Simulation summary

| Compound | Space group | Theory | Result |
|---|---|---|---|
| Fe₁₃Si₂ | P-1, No. 2 | r2SCAN | Fermi-level DOS projected onto Fe 3d orbitals (per eV per Fe atom) 0.43; Fermi-level DOS projected onto Si 3p orbitals (per eV per Si atom) 0.22 |
| CaPuI₆ | R-3, No. 148 | r2SCAN+rVV10 | VB effective density of states at 300 K 1e+20 per cm³; ΔE to next VB (same spin) 0.02 eV; separation of the valence-band edges of the two spin channels 0.18 eV |